Ge₃Se₂Te [C2/c] | DFT (LDA) | formation energy: -0.21 eV per atom
Ba2CaSnSe4 [P2/m] | PBEsol+D3(BJ) (remark: doubtful: it includes the strain energy of another functional's geometry) | formation energy: -1.61 eV per atom
Sc6Pd3Li2Ag [Immm] | SevenNet-0 (machine-learned potential) | formation energy: -0.54 eV per atom
ZrAuF₆ [P-1] | rVV10 | formation energy: -2.65 eV per atom
Mn₇Ir [I4/mmm] | DFT (r2SCAN) (remark: doubtful) | formation energy: -0.19 eV per atom
Sr₃CaN₂Cl₂ [R-3m] | optB88-vdW (remark: doubtful: it includes the strain energy of another functional's geometry) | formation energy: -1.69 eV per atom
Zr₂In [P6₃/mmc] | BEEF-vdW | formation energy: -0.22 eV per atom
Pb₂NH [P-3m1] | rVV10 | formation energy: 0.51 eV per atom
KAlO2 [I-42d] | r2SCAN+D3(BJ) | formation energy: -2.85 eV per atom; vs measured: KAlO2 (Pbca): formation enthalpy = -1141 kJ/mol (298 K)
Sn2Te2SeS [Pm] | AM05 | formation energy: -0.17 eV per atom
InScB₂Sb₄ [I-42m] | hybrid DFT (HSE06) (remark: doubtful: it includes the strain energy of another functional's geometry) | formation energy: 0.17 eV per atom
HfNiSi₂ [Pmn2₁] | DFT (r2SCAN) | formation energy: -0.57 eV per atom
RbBe₃ZnPAs₂ [Pmm2] | DFT-PBEsol | formation energy: -0.26 eV per atom
TiVB4 [Immm] | r2SCAN+SOC | formation energy: -0.94 eV per atom
HfNi₂P₂ [I4/mmm] | SCAN (remark: doubtful: it includes the strain energy of another functional's geometry) | formation energy: -0.79 eV per atom
TiWSi₂ [Pmn2₁] | DFT (LDA) (remark: doubtful: it includes the strain energy of another functional's geometry) | formation energy: -0.45 eV per atom
ZrIn2Ga [I4/mmm] | r2SCAN+D3(BJ)-ATM | formation energy: -0.43 eV per atom
Zr3TaSi4 [Pm] | AM05 (remark: doubtful: it includes the strain energy of another functional's geometry) | formation energy: -0.91 eV per atom
AgGaSe2 [P42/m] | MACE-MPA-0+D3(BJ) (machine-learned potential) | formation energy: -0.31 eV per atom; vs measured: AgGaSe2 (I-42d): formation enthalpy = -239.4 kJ/mol (298 K, EMF)
NiInAs [P4/nmm] | SevenNet-l3i5 (machine-learned potential) | formation energy: -0.14 eV per atom
Sc₂GaAlN₄ [P3m1] | DFT (r2SCAN) | formation energy: -1.45 eV per atom
KIrSe₂ [R-3m] | hybrid DFT (HSE06) | formation energy: -0.81 eV per atom
LaPdGaN [P4/nmm] | r2SCAN+SOC | formation energy: -1.07 eV per atom
Zr₃NiAgCuAl₃ [P-6] | DFT-PBEsol | formation energy: -0.48 eV per atom
Ag₃AlB₈ [P6/mmm] | DFT-PBEsol | formation energy: 0.33 eV per atom
Co₂B [C2/m] | r2SCAN+rVV10 | formation energy: -0.15 eV per atom
VCu3 [Pm-3m] | DFT-PBEsol | formation energy: 0.26 eV per atom
Zn₂HgSeTe₂ [Cm] | DFT-PBEsol | formation energy: -0.37 eV per atom
TiMo₂SiC₄ [P3m1] | DFT (r2SCAN) | formation energy: 0.03 eV per atom
CoCuTi₂ [Imm2] | DFT (r2SCAN) | formation energy: -0.07 eV per atom
ScZr₃C [Pm-3m] | DFT (LDA) | formation energy: -0.29 eV per atom
Y₂Mn₂CoRuGe₄ [C222] | DFT-PBEsol | formation energy: -0.60 eV per atom